DFT results

When GePb<sub>2</sub>C<sub>2</sub>Sn (P3m1, #156) is calculated with r2SCAN, the density is 7.935 g/cm³, the mean distance to the nearest neighbour is 2.318 Å, the lattice constant a is 3.527 Å, the lattice constant c is 12.23 Å and the mean distance from the Pb site to its first shell of neighbours is 2.286 Å.

We ran r2SCAN on GaCuZnIr (F-43m, #216) and found that its formation energy is -0.1 eV per atom.

When ordered Ba<sub>0.5</sub>Ca<sub>1.5</sub>Zn (P4mm, #99) is calculated with PBEsol, the bulk modulus is 23 GPa.

When CuCsSe (Cmcm, #63) (-2.4% [100] uniaxial strain) is calculated with PBE0+SOC, the lowest optical phonon at the zone centre (negative if imaginary) is 23.89 cm⁻¹.